First-principles data

Crystal & System & Functional & Mean distance from P to 3 O neighbours (for the defect's P) [Å] \\
\hline
hafnon (HfSiO4) & pair made of substitutional P on the Si site and substitutional Ti on the Hf site, C1 geometry, q = -2 & RPBE at r2SCAN's lattice & 1.585 \\